Computed values

[r2SCAN] TlErF4 (Cmcm, No. 63): energy separation ΔE to the next valence band = 0.00 eV
[r2SCAN+rVV10] CeYTe3 (Cmcm, No. 63): formation enthalpy = -1.70 eV/atom
[r2SCAN] SrPtAuAl2 (P4/nmm, No. 129): number of 5d electrons per platinum atom in filled states = 9.2, EF-referenced center of mass of the occupied Pt 5d partial DOS = -3.72 eV, number of 5d electrons per gold atom in filled states = 9.7, EF-referenced center of mass of the occupied Au 5d partial DOS = -5.30 eV, number of 3p electrons per aluminum atom in filled states = 2.3, EF-referenced center of mass of the occupied Al 3p partial DOS = -3.15 eV
[r2SCAN+rVV10] Sr2ZnO2IBr (I4mm, No. 107): electron effective mass = 0.41 m_e
[r2SCAN] Mg2PtAl6 (P-3m1): Pt 5d partial density of states at the Fermi level per eV per Pt atom = 0.18, Al 3p partial density of states at the Fermi level per eV per Al atom = 0.26
[r2SCAN+rVV10 shifted to the HSE06 gap] C16H14BrNO2S2 (P-1, No. 2): long-wavelength refractive index = 1.85, electronic dielectric constant = 3.41, refractive index at 589 nm = 1.93, Δn(λ → ∞) = 0.217, birefringence at 589 nm = 0.290, Vd = 10
[r2SCAN] Y4RuAu (C2/c, No. 15): main component Vzz of the EFG tensor at Ru = 15.1 ×10²¹ V/m², asymmetry parameter η of the Ru EFG tensor = 0.51, magnitude of the Ru quadrupole coupling constant = 168 MHz, max. NQR freq. (Ru) = 48.3 MHz
[r2SCAN+rVV10] C3H3Cu3I3N3 (Pnma, No. 62): calculated band gap = 0.94 eV